Computed values

| crystal | space group | theory | remark | energy of mixing ΔE_mix (reference states: MgSnO₃ and MgGeO₃, both in space group R3̄) [meV per atom] |
|---|---|---|---|---|
| Mg₂SnGeO₆ | R3 | DFT (PBEsol) | doubtful: it includes the strain energy of another functional's geometry | 11.22 |